{"compound": "monoclinic hafnium oxide", "system": "pair made of tungsten replacing hafnium and a vacant hafnium site", "method": "r2SCAN meta-GGA", "remark": "the host may rearrange around W_Hf–v_Hf(+1); the host may rearrange around W_Hf–v_Hf(0); W_Hf–v_Hf can rearrange into a lower defect", "metastable ε(1+/0) − Ev [eV]": 1.02}